DFT results

aluminum nitride AlN, H atom occupying a N lattice site (H_N) / DD-RSH-CAM / shortest H–Al bond length, q = +2: 2.05 Å / distance of the H atom from the lattice site, charge +2: 0.14 Å / shortest H–Al bond length, q = 0: 1.64 Å / distance of the H atom from the lattice site, charge 0: 1.75 Å / shortest H–Al bond length, q = -1: 1.70 Å / distance of the H atom from the lattice site, charge -1: 1.37 Å